Simulation summary

Ca-Zr co-doped wurtzite GaN with 16.7% Ca and 16.7% Zr on the cation sites, film orientation (0001), +2% biaxial strain, Ga$_{32}$Ca$_8$Zr$_8$N$_{48}$ simulation cell, one quasi-random structure; r2SCAN (remark: not checked against measurements); longitudinal sound speed along c at open circuit: 6.39 km/s
wurtzite AlN with Mg on 25% of the cation sites and Hf on 25% of the cation sites, with the dopants filling whole columns along c, stress-free, Al24Mg12Hf12N48 cell; PBEsol; longitudinal sound speed along c at open circuit: 6.64 km/s
wurtzite GaN with P on 8.33% of the anion sites, stress-free, Ga48P4N44 cell; LDA (remark: not checked against measurements); longitudinal sound speed along c at open circuit: 7.95 km/s
Mg-substituted wurtzite ZnS (16.7% cation-site substitution), 0 GPa, Zn$_{40}$Mg$_8$S$_{48}$ quasirandom supercell, single configuration; LDA (remark: not checked against measurements); longitudinal sound speed along c at open circuit: 6.11 km/s
Mg-Ti co-doped wurtzite GaN with 16.7% Mg and 16.7% Ti on the cation sites, film orientation (0001), +2% biaxial strain, Ga$_{32}$Mg$_8$Ti$_8$N$_{48}$ simulation cell, one quasi-random structure; r2SCAN (remark: not checked against measurements); longitudinal sound speed along c at open circuit: 7.29 km/s